Formula	Case	Theory	Remark	E_def(surface) [eV]	Deformation energy of the adsorbate [eV]	Interaction energy between the deformed adsorbate and the deformed surface [eV]	Nonlocal dispersion contribution to the adsorption energy [eV]	Adsorption ΔZPE [eV]	Highest harmonic ν̃ of the adsorbate [cm⁻¹]
H2/monoclinic HfO2(001) adsorption system, bare surface	molecularly adsorbed at 0.95 per nm²	r²SCAN+rVV10	the surface is metastable, as it has a lower form	0.01	0.01	-0.29	-0.07	0.13	4130